r2SCAN+rVV10 run on cubic Ga2 Hg1 O4 (Fd-3m) finished: volume per atom = 11.6 A^3/atom
DFT-PBE run on tetragonal Al3 Au1 Ba1 (I4mm) finished: mass per unit volume = 5.94 g/cm3, formation energy with respect to competing phases = -30 meV/atom, cohesive energy per atom = 3.51 eV per atom, total DOS at the Fermi energy = 0.48 per eV per atom
r2SCAN+U+rVV10 fit to orders run on monoclinic As1 Cl5 Mn4 (C2/m) finished: Weiss constant from a fit to ordered spin states = -391 K
DFT-r2SCAN run on cubic ordered Zr0.5Ti0.5Zn (Fm-3m) finished: volume per atom = 16.8 A^3/atom